Simulation summary

* La₂LuAl₃O₉ (space group No. 65): PBEsol calculated smallest direct gap 3.513 eV
* YNbO₄ (space group No. 13): LDA electron effective mass 1.90 electron masses